## lithium zinc fluoride (LiZnF3) in Cmcm, orthorhombic
MACE-MPA-0 (machine-learned potential) results
volume per atom: 10.9 Å³/atom